Computed values

| crystal | symmetry | system | method | lattice parameter a [Å] | lattice constant c [Å] | average bond length at the dopant site (4 nearest neighbors) [Å] | change in cell volume per atom [%] |
|---|---|---|---|---|---|---|---|
| In7P5As2 | R3m, No. 160 | tin dopant on a phosphorus site (site 5 of 5), with 6.67% tin | PBE | 4.282 | 73.41 | 2.770 | 1.536 |